Simulation summary

Formula  Case  Theory  Remark  Result
aqueous conversion of [AsO2(HO2)(OH)]⁻ (tetrahedral, singlet, ligand bound by 1 O, protonated at O) to [AsO(HO2)(OH)3]⁻ (trigonal bipyramidal, singlet, ligand bound by 1 O, protonated at O)  balanced by liquid water; ligand, in any protonation state: peroxide  ωB97M-V/SMD//B3LYP-D4 with no outer waters  not checked against measurements  standard free energy change ΔG° at 25 °C 27.0 kJ mol⁻¹
gas-phase ligand exchange WH2Cp2 + Al(CH3)3 → WH2(CH3)Cp + Al(CH3)2Cp  -  r²SCAN-D4//ωB97X-D3(BJ)  not checked against measurements  reaction enthalpy ΔHr (298 K) 211.0 kJ mol⁻¹
Cl-passivated Si(100)-2×1 (one Cl on every dimer atom) after Cl-to-F exchange at an areal density of 0.8 nm⁻²  recoil ejection of F from the surface, kick along the outward normal to the F atom, which has 1 F-Si bond to the surface and lies 0.44 Å below the highest atom, 1.18 nm² cell at 0 K  r²SCAN  this method missed its lab check on differences between elements' cohesive energies  energy cost of removing a neutral fluorine atom with all atomic positions fixed 5.75 eV
polar Pca2₁ ZrO2 containing Zn on 3.12% of cation sites together with compensating O-site vacancies on 1.56% of O sites  stress-free, one quasi-random Zr31ZnO63 cell  r²SCAN+rVV10  -  effective coordination number of Zn 5.0; mean Zn bond length 2.086 Å; effective coordination number of Zr 6.7; mean Zr bond length 2.142 Å; effective coordination number of O 3.4; mean O bond length 2.140 Å
theta-alumina  nitrogen-for-oxygen substitution adjacent to a vacancy on the oxygen sublattice, in its lowest form at each charge  HSE06  not checked against measurements  E_f(strained) − E_f(unstrained) for q = -1 at EF = E_VBM, hydrostatic ΔV/V0 = -1.5% 28 meV; E_f(strained) − E_f(unstrained) for q = -1 at EF = E_VBM, hydrostatic ΔV/V0 = +1.5% -34 meV; formation energy at -2% (001) biaxial strain relative to the unstrained crystal, charge state -1, Fermi level at the valence band maximum 31 meV; formation energy at +2% (001) biaxial strain relative to the unstrained crystal, charge state -1, Fermi level at the valence band maximum -49 meV; change in defect formation energy at -1% strain under uniaxial stress along [100], charge state -1, Fermi level at the VBM 45 meV; change in defect formation energy at +1% strain under uniaxial stress along [100], charge state -1, Fermi level at the VBM -49 meV
polar Pca2₁ ZrO2 containing Sr on 3.12% of cation sites together with compensating O-site vacancies on 1.56% of O sites  (001) film at +2% biaxial strain, one quasi-random Zr31SrO63 cell, uniform polarization reversal through the tetragonal structure  HSE06 on r²SCAN+rVV10 geometries  not checked against measurements; the tetragonal structure is no minimum here, so the path may pass by others  ferroelectric switching barrier 35.4 meV per formula unit
amorphous In-Zn-O with In:Zn = 5:1  O atom (bonded to 4 In at 2.04 to 2.43 Å), defect-free, quenched sample 1  r²SCAN with semicore states  such values missed their lab check; a learned potential made the glass  electric quadrupole coupling constant C_Q of the O-17 nucleus 3.23 MHz
Hacac on Ru(10-15)  Hacac: acetylacetone (enol)  detailed balance with unit sticking on rev-vdW-DF2  this method missed its lab check on binding energies  log10 of the rate constant for desorption in s⁻¹ at 200 °C -6.4; log10 of the rate constant for desorption in s⁻¹ at 300 °C -2.1; log10 of the rate constant for desorption in s⁻¹ at 400 °C 0.9
amorphous In-Ga-Zn oxide (In:Ga:Zn = 3:1:2)  O atom (bonded to 2 In and 1 Ga at 1.83 to 2.15 Å), defect-free, quenched sample 4  LAK on r²SCAN geometries  such values missed their lab check; a learned potential made the glass  electric quadrupole coupling constant C_Q of the O-17 nucleus 5.08 MHz
isolated Cu adatom on Cu(100) with 0.25 ML of Ag substituted into the surface layer  -  RPBE  the same calculation in r2SCAN+rVV10 missed its lab check on metal adatoms; the added element's arrangement is assumed  adatom binding energy relative to the free atom (negative = bound) -2.356 eV
polar Pca2₁ HfO2 containing Mg on 3.12% of cation sites together with compensating O-site vacancies on 1.56% of O sites  clamped to the polar phase's (001) plane at -3% biaxial strain, in its own lowest orientation, one quasi-random Hf31MgO63 cell  LDA  not checked against measurements  pseudocubic short-axis length 4.826 Å; intermediate pseudocubic lattice parameter 5.019 Å; longest pseudocubic lattice parameter 5.235 Å
cleavage of the V–O bond by aqueous HF2⁻ in the VO(OH)2-OVO(OH)2 cluster model of V2O5  3 further explicit waters, etchant at 1 mol/L, a path on which the metal first binds the new group  ωB97M-V/C-PCM//B3LYP-D4  this method missed its lab check; the metal has fewer neighbors than in many solids, so may react far more easily than its film; the metal may hold too few waters; ωB97M-V's barriers on metals are below measured ones; forms with a further bridge, which can be much lower, were left out  free energy of activation ΔG_act (25 °C, max. rise from reactants or any prior minimum) 52.1 kJ mol⁻¹; log10(k_Eyring/s⁻¹) per bond at 25 °C with 1 mol/L etchant 3.7